Computed values

According to PET-OMat-S (machine-learned potential), rock-salt MgSe (Fm-3m, No. 225) (remark: without LO-TO splitting) has a highest Γ-point phonon frequency of 178 cm-1.